Simulation summary

ordered Sn0.5Ge0.5O2 [Cmmm] by DFT (PBEsol) (remark: without LO-TO splitting) => top zone-centre optical mode 774 cm-1
GeSe2 (germanium diselenide) [Pa-3] by rev-vdW-DF2 => calculated density 5.064 g/cm³, mean NN distance 2.556 angstrom, cell parameter a 6.713 angstrom, min. NN distance for Ge 2.836 angstrom [lab value: GeSe2 (orthorhombic): density = 4.345 g/cm³]